Computed values

| Compound | System | Theory | Remark | Result |
|---|---|---|---|---|
| SrTiO3 with the perovskite structure | (111) film clamped to the lattice of SrRuO3, space group R3c, pseudocubic axes a ≤ b ≤ c | PBEsol | the same calculation in r2SCAN+rVV10 missed its lab check; functionals disagree on whether it's polar; the cell is polar, so this may be a frozen ferroelectric's response; r2SCAN+rVV10 missed a lab check of how strain shifts anatase's soft mode; omits the quantum motion that keeps real SrTiO3 non-polar | soft-mode share of the a-axis lattice permittivity 0.27; ratio of the soft-mode dielectric strength to the ionic permittivity along b 0.27 |
| (001)-oriented anatase TiO2/GeO2 superlattice | repeat unit of 1 then 1 cation planes, zero applied stress, space group I-4m2, ideal anatase parent-cell axes, a ≤ b | r2SCAN+rVV10 | this method missed its lab check | soft-mode share of the a-axis lattice permittivity 0.52; ratio of the soft-mode dielectric strength to the ionic permittivity along b 0.52 |
| anatase-type TiO2 containing 1 oxygen vacancy and 2 Ti-site La for every 24 formula units | stress-free Pmm2 phase, lowest-energy configuration sampled, parent anatase axes ordered a ≤ b | LDA | the same calculation in r2SCAN+rVV10 missed its lab check; the anatase cell is partly reconstructed; the cell is polar, so this may be a frozen ferroelectric's response | soft-mode share of the a-axis lattice permittivity 0.24; proportion of the ionic dielectric response along c arising from the soft phonon 0.29 |